| Crystal | Method | Remark | Result |
|---|---|---|---|
| amorphous Hf48Zr40Sc12 oxide | r2SCAN with HSE06's shift | a learned potential made the glass | calculated Tauc gap energy ET 5.26 eV; refractive index at a wavelength of 633 nm 2.142 |
| glassy Se-Sb-Ge (38 at.% Sb and 23 at.% Ge, balance Se) | r2SCAN with HSE06's shift | a learned potential made the glass; this method failed a lab check: Tauc gap, between like materials | calculated Tauc gap energy ET 0.551 eV |
| amorphous Al52Ti25Si23 oxide | r2SCAN with HSE06's shift | a learned potential made the glass | calculated Tauc gap energy ET 4.43 eV; refractive index at a wavelength of 633 nm 1.804 |
| glassy hafnium silicon aluminum niobium oxide (Hf0.69Si0.12Al0.11Nb0.08O1.985) | r2SCAN with HSE06's shift | a learned potential made the glass | calculated Tauc gap energy ET 4.74 eV; refractive index at a wavelength of 633 nm 1.995 |
| amorphous La55Zr32Ta13 oxide | r2SCAN with HSE06's shift | a learned potential made the glass | calculated Tauc gap energy ET 5.06 eV; refractive index at a wavelength of 633 nm 2.107 |
| glassy ZrYSrHfON (17.2 at.% Zr, 10.7 at.% Y, 9.9 at.% Sr, 5.2 at.% Hf, 29.6 at.% O and 27.4 at.% N) | r2SCAN with HSE06's shift | a learned potential made the glass | calculated Tauc gap energy ET 3.07 eV; refractive index at a wavelength of 633 nm 2.361 |
| amorphous As40Se60 | r2SCAN with HSE06's shift | a learned potential made the glass; this method failed a lab check: Tauc gap, between like materials | calculated Tauc gap energy ET 1.57 eV |
| glassy lanthanum titanium aluminum oxide (La0.68Ti0.25Al0.07O1.625) | r2SCAN with HSE06's shift | a learned potential made the glass | calculated Tauc gap energy ET 4.67 eV; refractive index at a wavelength of 633 nm 2.092 |
| glassy ITZO (Sn:Zn:In = 51:25:24) | r2SCAN with HSE06's shift | a learned potential made the glass | calculated Tauc gap energy ET 2.11 eV; refractive index at a wavelength of 633 nm 2.101 |
| amorphous La0.72Hf0.23Zr0.05O1.133N0.338 | r2SCAN with HSE06's shift | a learned potential made the glass | calculated Tauc gap energy ET 3.42 eV; refractive index at a wavelength of 633 nm 2.234 |
| glassy hafnium zirconium yttrium oxide (Hf0.47Zr0.31Y0.22O1.89) | r2SCAN with HSE06's shift | a learned potential made the glass | calculated Tauc gap energy ET 5.28 eV; refractive index at a wavelength of 633 nm 2.110 |
| glassy silicon barium boron oxide (Si0.51Ba0.35B0.14O1.58) | r2SCAN with HSE06's shift | a learned potential made the glass | calculated Tauc gap energy ET 6.13 eV; refractive index at a wavelength of 633 nm 1.624 |
| amorphous Y60Ta33Ti7 oxide | r2SCAN with HSE06's shift | a learned potential made the glass | calculated Tauc gap energy ET 4.81 eV; refractive index at a wavelength of 633 nm 2.054 |
| glassy SiBAlON (18.7 at.% Si, 14.9 at.% B, 7.9 at.% Al, 32.2 at.% O and 26.3 at.% N) | r2SCAN with HSE06's shift | a learned potential made the glass | calculated Tauc gap energy ET 5.06 eV; refractive index at a wavelength of 633 nm 1.764 |
| glassy hafnium tantalum aluminum oxide (Hf0.52Ta0.27Al0.21O2.03) | r2SCAN with HSE06's shift | a learned potential made the glass | calculated Tauc gap energy ET 5.00 eV; refractive index at a wavelength of 633 nm 2.037 |
| glassy indium tin tungsten oxide (In0.56Sn0.29W0.15O1.87) | r2SCAN with HSE06's shift | a learned potential made the glass | calculated Tauc gap energy ET 3.00 eV; refractive index at a wavelength of 633 nm 2.058 |
| glassy Se-As-Ge (31 at.% As and 25 at.% Ge, balance Se) | r2SCAN with HSE06's shift | a learned potential made the glass; this method failed a lab check: Tauc gap, between like materials | calculated Tauc gap energy ET 1.22 eV |
| glassy BAlON (30.5 at.% B, 13.1 at.% Al, 38.3 at.% O and 18 at.% N) | r2SCAN with HSE06's shift | a learned potential made the glass | calculated Tauc gap energy ET 5.35 eV; refractive index at a wavelength of 633 nm 1.670 |
| amorphous Ta49Al36Ge15 oxide | r2SCAN with HSE06's shift | a learned potential made the glass | calculated Tauc gap energy ET 4.92 eV; refractive index at a wavelength of 633 nm 1.887 |
| glassy aluminum tantalum lanthanum oxide (Al0.56Ta0.32La0.12O1.82) | r2SCAN with HSE06's shift | a learned potential made the glass | calculated Tauc gap energy ET 5.10 eV; refractive index at a wavelength of 633 nm 1.900 |
| glassy zinc tellurium oxide (Zn0.19Te0.81O1.81) | r2SCAN with HSE06's shift | a learned potential made the glass | calculated Tauc gap energy ET 3.65 eV; refractive index at a wavelength of 633 nm 2.159 |
| glassy Ge-Se-Sb (34 at.% Se and 29 at.% Sb, balance Ge) | r2SCAN with HSE06's shift | a learned potential made the glass; this method failed a lab check: Tauc gap, between like materials | calculated Tauc gap energy ET 0.471 eV |
| amorphous (Al2O3)0.286(HfO2)0.496(La2O3)0.218 | r2SCAN with HSE06's shift | a learned potential made the glass | calculated Tauc gap energy ET 5.84 eV; refractive index at a wavelength of 633 nm 1.938 |
| amorphous Al57Ti37Zr6 oxide | r2SCAN with HSE06's shift | a learned potential made the glass | calculated Tauc gap energy ET 4.24 eV; refractive index at a wavelength of 633 nm 2.009 |